Simulation summary

Fr2GeCl4 (I4/mmm) by hybrid DFT (HSE06) → theoretical bandgap 2.20 eV
Tl3ScNp2Te6 (C2/m) by r2SCAN+rVV10 → ΔE_hull 8 meV per atom, E_coh 4.04 eV per atom, density 7.68 g/cm³, E_form (SOC) -0.958 eV per atom
TcK2RbO4 (I-42m) by DFT (r2SCAN) → ΔHf -1.71 eV per atom
CrPbSbO6 (P-31c), Sb-121 Mossbauer data by DFT (r2SCAN) → antimony isomer shift referenced to InSb 7.75 mm/s, Sb Mössbauer quadrupole coupling constant e²qQ -1.89 mm/s, EFG Vzz (Sb) 4.32 ×10²¹ V/m², asymmetry parameter of the electric field gradient at Sb 0.02
ZnTi2 (Cmcm) by DFT (r2SCAN) → ΔHf -0.15 eV per atom
AlIrCaSi2 (I-4m2) by DFT (r2SCAN) → mean Bader atomic volume of calcium 12.7 Å³, mean Bader atomic volume of iridium 25.5 Å³, mean Bader atomic volume of aluminum 5.9 Å³, mean Bader atomic volume of silicon 20.1 Å³
MnSrBaS3 (Pnma) by r2SCAN+rVV10 → rate of change of the band gap with pressure -46.0 meV/GPa, theoretical dE_g/d ln V 2.16 eV, theoretical volume deformation potential of the minimum direct band gap 2.16 eV, slope of ln(magnetic moment) vs. ln(volume) 0.09, bulk modulus (K) 47.0 GPa
PuBa4S6 (R-3c) by r2SCAN+rVV10 → ΔE_hull 0.0 meV per atom, E_coh 5.13 eV per atom, density 5.05 g/cm³, E_form (SOC) -2.324 eV per atom
Cr2FeKO8 (P-3) by hybrid DFT (HSE06) → theoretical bandgap 3.27 eV
AuCu4Mn (Cmmm) by DFT (r2SCAN) → EFG Vzz (Mn) 1.85 ×10²¹ V/m², asymmetry parameter of the electric field gradient at Mn 0.18, absolute value of the nuclear quadrupole coupling constant of manganese 14.7 MHz, Mn NQR frequency ν_NQR (highest line) 4.40 MHz
Cu2Pd3Hf2 (C2/m) by DFT (r2SCAN) → Bader partial charge averaged over Hf sites 1.67 e, Bader partial charge averaged over Pd sites -0.78 e, Bader partial charge averaged over Cu sites -0.51 e
Y2OS (P4/nmm) by DFT (r2SCAN) → bulk resistivity times mean free path along the axis where the product is largest 136 ×10⁻¹⁶ Ω m²
Y3Pt2Zn (P4/mmm) by DFT (r2SCAN) → Im ε_inter at ħω = 0.5 eV 52, Im ε_inter at ħω = 0.75 eV 58, Im ε_inter at ħω = 1 eV 33, Im ε_inter at ħω = 1.25 eV 21, Im ε_inter at ħω = 1.5 eV 14, Im ε_inter at ħω = 2 eV 11
Nd3RuO7 (Amm2) by DFT (r2SCAN) → energy separation to the next valence band of the same spin 0.01 eV
CdRb4Cl6 (R-3c) by r2SCAN+rVV10 → mean Bader atomic volume of rubidium 27.5 Å³, mean Bader atomic volume of cadmium 15.8 Å³, mean Bader atomic volume of chlorine 33.7 Å³
LaPd5In2 (Immm) by DFT (r2SCAN) → ΔHf -0.66 eV per atom